- tetragonal KNaMnF₄ [P4/mmm]: PBE+U magnetic moment 0.00 μB/atom